Q: What does HISS give for TaVCrC$_{2}$ (space group R3m)?
A: The calculated energy gap is 0.00 eV.

Task: estimate the r2SCAN meta-GGA result for SrCa3Y2O6 (space group Cm).
Answer: calculated energy gap 0.00 eV

Q: What does PBEsol+DMFT give for HfCo$_{2}$P$_{2}$ (space group P-3m1)?
A: The calculated energy gap is 0.00 eV.

Q: What does HSE06 hybrid DFT give for a (1 1 0)-oriented surface of Sc$_{4}$Pd$_{5}$Ag (space group P4/mmm) (4.7 Å thick layer)?
A: The calculated energy gap is 0.00 eV.

Task: estimate the HSE06 hybrid DFT result for HfZrNi$_{2}$Ge$_{2}$ (space group Pmn2$_{1}$).
Answer: calculated energy gap 0.00 eV

Task: estimate the HSE12s result for a (0 1 0)-oriented surface of La$_{3}$PSe$_{2}$ (space group C2/m) (12.7 Å thick layer).
Answer: calculated energy gap 0.00 eV

Task: estimate the LAK result for the (11-20) surface of InBiSe2 (space group R3m) (8.4 Å film).
Answer: calculated energy gap 1.52 eV

Q: What does vdW-DF2 give for a (11-20)-oriented surface of Nb$_{4}$GeC$_{2}$Sb (space group P-6m2) (8.2 Å thick layer)?
A: The calculated energy gap is 0.00 eV.

Q: What does PBEsol+DMFT give for PtNi$_{3}$Al$_{6}$ (space group P3m1)?
A: The calculated energy gap is 0.00 eV.

Measurements on bulk SnS (Pnma) find a band gap of 1.08 eV (300 K, optical absorption).
Task: estimate the HSE06 hybrid DFT result for the (010) surface of SnS (space group P212121) (8.9 Å film).
Answer: calculated energy gap 1.65 eV

Q: What does optB88-vdW give for a (1 0 0)-oriented surface of Co$_{3}$Ga$_{2}$Ge$_{2}$ (space group Immm) (5.8 Å thick layer)?
A: The calculated energy gap is 0.00 eV.

Q: What does HSE06 hybrid DFT give for a (110)-cut slab of SrMgLaIn (≈14-Å-thick layer)?
A: The calculated energy gap is 0.00 eV.

Task: estimate the HSE06 hybrid DFT result for Ta$_{2}$Pd$_{18}$InGa$_{3}$ (space group I4/mmm).
Answer: calculated energy gap 0.00 eV

Q: What does HSE06 hybrid DFT give for RbAgF$_{2}$ (space group R-3m)?
A: The calculated energy gap is 4.30 eV.

Q: What does r2SCAN meta-GGA give for Gd2Co7-type La$_{2}$Ni$_{7}$?
A: The calculated energy gap is 0.00 eV.

Task: estimate the r2SCAN meta-GGA result for ZrTi$_{3}$Co$_{4}$Ge$_{4}$ (space group Pm).
Answer: calculated energy gap 0.00 eV